{"formula": "ordered Mg₀.₅Hg₀.₅Se", "sg": "Pmn2₁", "xc": "DFT-HSE06", "formation energy per atom [eV per atom]": -0.79}